Simulation summary

crystal, symmetry, method, remark, result
CsSrCO3F, #187, PBEsol+D3(BJ), doubtful, harmonic average of the effective mass of holes over crystal directions 1.949 m0
Cd7S2Te5, R3m, r²SCAN, -, harmonic average of the effective mass of holes over crystal directions 0.254 m0
NaAg3SiSe4, #215, SCAN, -, harmonic average of the effective mass of holes over crystal directions 0.645 m0
ZnGa2STe2Se, P1, PBEsol+D3(BJ), -, harmonic average of the effective mass of holes over crystal directions 0.203 m0; ΔE_mix vs. P1 ZnGa2SSe3 and P1 ZnGa2STe3 14.17 meV/atom
Sn4S7Te, R3m, r²SCAN, -, harmonic average of the effective mass of holes over crystal directions 0.860 m0
Zr2TaNb5S12, #1, vdW-DF-C09, doubtful, harmonic average of the effective mass of holes over crystal directions 3.673 m0
La3Tl3Se2STe3, #8, rVV10, -, harmonic average of the effective mass of holes over crystal directions 0.332 m0
Ag2CdSiSe2Te2, #5, GGA-PBEsol, -, "harmonic average of the effective mass of holes over crystal directions 0.333 m0; shear modulus (VRH average) 14.92 GPa; Young's modulus E in the Hill approximation 40.62 GPa; maximum zone-centre vibrational frequency of the computational cell 384.8 cm-1; VRH Poisson's ratio 0.361; speed of sound (longitudinal, polycrystalline) 3.442 km/s"
Cs2KOI, #123, r²SCAN, doubtful, harmonic average of the effective mass of holes over crystal directions 1.008 m0
InGa4Al3N8, #160, GGA-PBEsol, -, harmonic average of the effective mass of holes over crystal directions 0.621 m0; shear modulus (VRH average) 97.64 GPa; Young's modulus E in the Hill approximation 248.7 GPa; elastic stiffness c11 341.7 GPa; elastic stiffness c12 113.3 GPa
CdIn2SiO6, #146, rMS-RPBEl, doubtful, harmonic average of the effective mass of holes over crystal directions 1.631 m0
K2GaO2F, #164, GGA-PBEsol, doubtful, harmonic average of the effective mass of holes over crystal directions 4.341 m0
InGaAl2P3Sb, #8, GGA-PBEsol, -, harmonic average of the effective mass of holes over crystal directions 0.208 m0; shear modulus (VRH average) 37.86 GPa; Young's modulus E in the Hill approximation 96.47 GPa; maximum zone-centre vibrational frequency of the computational cell 428.0 cm-1; ΔE_mix vs. Cm In2Al2P3Sb and Cm Ga2Al2P3Sb -5.876 meV/atom; VRH Poisson's ratio 0.274
Li2MgBrCl3, #38, r²SCAN, doubtful, harmonic average of the effective mass of holes over crystal directions 0.957 m0
NaCuC2, #123, r2SCAN+D4, -, harmonic average of the effective mass of holes over crystal directions 1.571 m0
ZnCd3STe3, #8, r²SCAN, -, harmonic average of the effective mass of holes over crystal directions 0.247 m0; maximum zone-centre vibrational frequency of the computational cell 272.7 cm-1; ΔE_mix vs. I-42m Zn4STe3 and I-42m Cd4STe3 3.939 meV/atom
SrCaBeP2, #36, r²SCAN, -, harmonic average of the effective mass of holes over crystal directions 0.426 m0
Mg2V2O7, C2/m, GGA-PBEsol, -, "harmonic average of the effective mass of holes over crystal directions 2.037 m0; shear modulus (VRH average) 43.27 GPa; Young's modulus E in the Hill approximation 114.9 GPa; VRH Poisson's ratio 0.327; speed of sound (longitudinal, polycrystalline) 7.159 km/s"
Sc2InAl2N5, #166, SCAN, -, harmonic average of the effective mass of holes over crystal directions 0.624 m0
ScAgS2, #5, r²SCAN, -, harmonic average of the effective mass of holes over crystal directions 0.625 m0
Mg6S2Te3Se, #8, GGA-PBEsol, -, "harmonic average of the effective mass of holes over crystal directions 0.464 m0; shear modulus (VRH average) 13.69 GPa; Young's modulus E in the Hill approximation 37.09 GPa; VRH Poisson's ratio 0.355; speed of sound (longitudinal, polycrystalline) 4.303 km/s"
LiAlSnPbO6, #146, mBJ, doubtful, harmonic average of the effective mass of holes over crystal directions 2.741 m0
Be3CdTe4, Cm, OFR2, -, harmonic average of the effective mass of holes over crystal directions 0.390 m0
Zn4Al3GaAs4O4, #1, GGA-PBEsol, -, "harmonic average of the effective mass of holes over crystal directions 0.695 m0; shear modulus (VRH average) 35.32 GPa; Young's modulus E in the Hill approximation 93.25 GPa; VRH Poisson's ratio 0.320; speed of sound (longitudinal, polycrystalline) 5.197 km/s"